formula, space group, method, bulk elastic modulus [GPa]
La4Al2O, I4/mmm, PBEsol, 56